DFT results

According to GGA-PBE, Mg3ZnO4 in Cmmm (+1.5% uniaxial strain along [100], other dimensions held) has an average nearest-neighbour interatomic distance of 2.126 angstrom, a shortest Zn–neighbor distance in the first coordination shell of 2.157 angstrom and a longest Zn bond length in the first coordination shell of 2.181 angstrom. At the SevenNet-0+D3(BJ) (machine-learned potential) level, CdHgSTe in P3m1 (+0.5% uniaxial strain along [0001]) (remark: without LO-TO splitting) shows a highest optical phonon frequency at Γ of 247 cm-1. According to DFT-LDA, WGeO4 in P4/mmm has an enthalpy of formation of -1.9 eV atom⁻¹. According to DFT-LDA, GeY2S4 in I-4m2 has an electron effective mass of 0.38 mₑ. At the GGA-PBE level, KScTi2O6 in Amm2 shows an enthalpy of formation of -2.9 eV atom⁻¹. At the PBE+D3(BJ) level, Mo2PS2 in R-3m (under 3 GPa pressure) shows a (V − V_0)/V_0 of -3.457 %. At the RPBE level, WC-type niobium mononitride in P-6m2 (ε_biax = -2.4% in the (0001) plane) shows a lowest optical-branch frequency at the BZ center (negative for an imaginary mode) of 522.2 cm-1. According to GGA-PBEsol, ordered Ta0.75Nb0.25C in Cmmm has a lowest optical-branch frequency at the BZ center (negative for an imaginary mode) of 88.10 cm-1.